Calculated properties

We ran PBEsol on the point defect V(Cd)^0 in tetragonal CdPbAs2 [I-42d, No. 122] (32-atom cell, from the pure elements) and found that its ΔE_f is 1.82 eV. We ran r2SCAN+SOC on the point defect Au(Sb)^0 in orthorhombic ordered Cs2AuAs0.5Sb0.5 [Amm2, No. 38] (32-atom cell, from the pure elements) (remark: doubtful: it includes the strain energy of another functional's geometry) and found that its ΔE_f is 2.01 eV. When a neutral O interstitial in Ti5TaC5 [P-1] (33-atom cell, from the pure elements) is calculated with HSE06 (remark: doubtful: it includes the strain energy of another functional's geometry), the ΔE_f is -5.39 eV. When the point defect Vac(Ir)^0 in tetragonal V7Ir [I4/mmm, No. 139] (32-atom cell, V-rich) is calculated with HSE06 (remark: doubtful: it includes the strain energy of another functional's geometry), the ΔE_f is 3.13 eV. We ran PBEsol on the point defect V(Rh)^0 in orthorhombic YRhPt [Imma, No. 74] (36-atom cell, from the pure elements) (remark: doubtful: it relaxed to a cell whose proportions differ from the given one's by over 8%) and found that its ΔE_f is 2.15 eV. We ran r2SCAN+D3(BJ) on a neutral Se vacancy in a sheet of Ga2TeSe (32-atom cell, from the pure elements) (remark: doubtful: it includes the strain energy of another functional's geometry) and found that its ΔE_f is 3.09 eV. We ran PBEsol on the point defect V(Rh)^0 in monoclinic Li2CuRhO4 [P2/m, No. 10] (32-atom cell, from the pure elements) (remark: doubtful: the cell isn't fully relaxed) and found that its ΔE_f is 2.90 eV. We ran r2SCAN on the point defect V(O)^0 (4-fold site) in rhombohedral CaMgTi2O6 [R3, No. 146] (40-atom cell, from the pure elements) and found that its ΔE_f is 6.06 eV. We ran LDA on the point defect Pt(Au)^0 (next to 5 Ag, 7 Au and 1 Pt) in rhombohedral PtAu8Ag6 [R-3, No. 148] (30-atom cell, from the pure elements) (remark: doubtful: it includes the strain energy of another functional's geometry) and found that its ΔE_f is 0.34 eV. We ran r2SCAN on a neutral Nb vacancy (site 2 of 4) in Nb3As2P [Imm2] (36-atom cell, from the pure elements) and found that its ΔE_f is 4.36 eV. We ran PBEsol on the point defect V(As)^0 (site 1 of 6) in rhombohedral Al7As6Sb [R3m, No. 160] (42-atom cell, from the pure elements) and found that its ΔE_f is 3.71 eV. When the point defect Te(i)^0 in orthorhombic GST124 (GeSb2Te4) [Pbam, No. 55] (28-atom cell, from the pure elements) is calculated with optB88-vdW (remark: doubtful: it includes the strain energy of another functional's geometry), the ΔE_f is 0.49 eV. We ran PBEsol on the point defect V(Au)^0 (5-fold site) in tetragonal Ba2PdAu3Zn4 [P-4m2, No. 115] (30-atom cell, from the pure elements) and found that its ΔE_f is 1.48 eV. When the point defect Hf(i)^0 in monoclinic HfSn2GeO8 [Cm, No. 8] (36-atom cell, from the pure elements) is calculated with r2SCAN, the ΔE_f is -4.36 eV. When a neutral Ag-on-Si antisite (site 1 of 3) in La2Ni3AgSi4 [P-4m2] (30-atom cell, from the pure elements) is calculated with PBEsol, the ΔE_f is 1.96 eV. We ran rev-vdW-DF2 on a neutral I vacancy (site 1 of 2) in beta-BiI [C2/m] (24-atom cell, Bi-rich) and found that its ΔE_f is 1.26 eV.